DFT results

HfZrS6 (space group No. 6)
functional: r2SCAN+rVV10
Hf root mean square displacement (1D RMSD) at 0 K: 0.031 Å
Zr root mean square displacement (1D RMSD) at 0 K: 0.036 Å
S root mean square displacement (1D RMSD) at 0 K: 0.051 Å

CaBiO(CO3)F (space group No. 54), positive charge carriers (holes)
functional: HSE06 + spin-orbit coupling
remark: The holes are so heavy that they may hop rather than move in bands, which the calculation assumes
largest ratio of power factor to scattering time at 300 K: 12 ×10¹⁰ W/(m K² s)
largest ratio of power factor to scattering time at 600 K: 9.5 ×10¹⁰ W/(m K² s)
largest ratio of power factor to scattering time at 900 K: 7.1 ×10¹⁰ W/(m K² s)

TiAsTe (space group Immm)
functional: HSE06 + spin-orbit coupling
n_i at 300 K: 1.6e+20 cm^-3
n_i at 600 K: 2e+20 cm^-3
n_i at 900 K: 2.7e+20 cm^-3

Ba2IrO4 (space group No. 142)
functional: r2SCAN
average vibrational frequency of the barium atoms: 108 cm^-1
average vibrational frequency of the iridium atoms: 176 cm^-1
average vibrational frequency of the oxygen atoms: 343 cm^-1

BaSi2O2N2 (space group Cmc21)
functional: r2SCAN
Fröhlich coupling constant α for electrons: 4.03
polaron binding energy for electrons: 179 meV
hole Fröhlich coupling constant: 6.67
⟨ħω_LO⟩: 41 meV

LaCoTeO6 (space group No. 149)
functional: r2SCAN+U
Fröhlich coupling constant α for electrons: 5.66
hole Fröhlich coupling constant: 5.13
polaron binding energy for holes: 284 meV
hole polaron effective mass: 15 m_e
⟨ħω_LO⟩: 51 meV

NiSnF6 (space group No. 148)
functional: r2SCAN+U
remark: without LO-TO splitting
highest optical phonon frequency at Γ: 618 cm^-1

CaP2 (space group P21/c)
functional: r2SCAN + spin-orbit coupling
remark: The undoped crystal's own electrons and holes change the coefficient by 10 μV/K or more up to 10¹⁸ per cm³ at 900 K, and the second set's often at heavier doping and lower temperature too. Those values hang on the gap, and on giving electrons and holes the same relaxation time. r2SCAN usually makes a gap too narrow. HSE06 gives these bands a gap of 1.52 eV
n_i at 600 K: 3e+15 cm^-3
n_i at 900 K: 2.2e+17 cm^-3

GeSe2 (space group Fdd2)
functional: r2SCAN+rVV10 and r2SCAN
longitudinal piezoelectric e constant maximised over direction: 0.14 C m⁻²
longitudinal d_max: 3.4 pC/N
maximum shear piezoelectric charge constant: 6.3 pC/N
absolute value of the hydrostatic piezoelectric modulus d_h: 2.6 pC/N
longitudinal piezoelectric g constant maximised over direction: 48.1 mV m/N
maximum piezoelectric coupling k² for the thickness mode: 0.7 %

YCu7O12 (space group Im-3)
functional: r2SCAN and PBEsol+U
total (electronic + ionic) dielectric constant: 47.7

PtSbS (space group No. 198)
functional: r2SCAN
ħω_max: 36 meV

alpha-SrCr2O4, for T = 600 K
functional: r2SCAN+U
median phonon group velocity (heat-carrying modes, minimum-κ direction): 2.7 km s⁻¹
median phonon scattering time for heat-carrying modes in the direction of poorest heat conduction: 6.0 ps

Y3InO6 (space group No. 148)
functional: r2SCAN
total (electronic + ionic) dielectric constant: 11.6

LaSeF (space group P63/mmc), holes
functional: r2SCAN + spin-orbit coupling
thermoelectric power at 900 K and a carrier density of 1e+18 cm⁻³: 680 μV/K
thermoelectric power at 900 K and a carrier density of 1e+19 cm⁻³: 483 μV/K
thermoelectric power at 900 K and a carrier density of 1e+20 cm⁻³: 289 μV/K
thermoelectric power at 900 K and a carrier density of 1e+21 cm⁻³: 125 μV/K

Pt2SeS (space group No. 115), for T = 600 K
functional: r2SCAN
cubic force at classical thermal amplitudes (% of harmonic): 19
percent of heat-carrying phonon scattering due to four-phonon processes: 16
percentage contribution of tunneling to thermal conductivity: 0.00

matlockite-type BiOBr
functional: r2SCAN+rVV10
hull distance: 0.0 meV atom⁻¹
cohesive energy of the solid: 3.59 eV atom⁻¹
density ρ: 8.08 g/cc
DFT+SOC formation energy: -1.137 eV atom⁻¹
experiment: density = 8.08 g/cm³ (288 K), formation enthalpy = -297 kJ/mol

FeSnRuO6 (space group No. 102)
functional: r2SCAN+U
theoretical fundamental gap including spin–orbit effects: 0.00 eV

strontium vanadate fluorapatite (Sr5V3O12F)
functional: r2SCAN
wavenumber of the most intense infrared band: 804 cm^-1
infrared intensity I_IR of the strongest IR-active phonon: 5530 km/mol
total infrared absorption intensity: 12390 km/mol
highest LO frequency of the IR-active modes: 916 cm^-1

Sr2InGaO5 (space group Cmc21)
functional: r2SCAN
root mean square displacement (RMSD) of Ga along the crystallographic a axis at 298 K: 0.062 Å
b-axis RMS displacement of Ga at 298 K: 0.068 Å
root mean square atomic displacement (Ga, ∥ c, 298 K): 0.075 Å
root mean square displacement (RMSD) of O along the crystallographic a axis at 298 K: 0.079 Å
b-axis RMS displacement of O at 298 K: 0.081 Å
root mean square atomic displacement (O, ∥ c, 298 K): 0.089 Å

Y2AgS (space group No. 63)
functional: r2SCAN
temperature coefficient of resistivity at 300 K: 0.35 % per K
volume resistivity at 77 K: 7.7 μΩ-cm
8 nm wire resistivity at 300 K along the best of three axes: 45 μΩ-cm
current-weighted average electron MFP ⟨ℓ⟩ at 300 K: 5.3 nm
τ_Drude (300 K): 10 fs
κ_el at 300 K from the Wiedemann–Franz relation: 18 W/(m·K)

HfAuAl (space group No. 216)
functional: r2SCAN
centre wavenumber of the strongest Raman band: 259 cm^-1
percentage of the total Raman spectral area in the strongest line: 58
scattering efficiency of the most intense Raman band: 6400 ×10⁻⁹ per cm per sr
sum of the scattering efficiencies of all Raman lines: 11000 ×10⁻⁹ per cm per sr
directionally averaged high-frequency permittivity: 17.68

Li5Pt2H9 (space group No. 140)
functional: r2SCAN
shortest Pt–H bond length: 1.64 Å
shortest Li–H bond length: 2.12 Å

Ti3TaAl2C2 (space group No. 156)
functional: PBEsol + spin-orbit coupling
ω_p: 3.2 eV
rms Fermi velocity √⟨v_F²⟩: 0.37 ×10⁶ m/s
spin-summed Fermi-level DOS: 0.37 per eV per atom
total e–ph coupling constant: 0.20
λ_tr: 0.21
energy below which phonons contribute 50% of the transport coupling constant λ_tr: 32 meV

MgZn2BeO4 (space group No. 121), positive charge carriers (holes)
functional: HSE06 + spin-orbit coupling
largest ratio of power factor to scattering time at 300 K: 13 ×10¹⁰ W/(m K² s)
largest ratio of power factor to scattering time at 600 K: 42 ×10¹⁰ W/(m K² s)
largest ratio of power factor to scattering time at 900 K: 62 ×10¹⁰ W/(m K² s)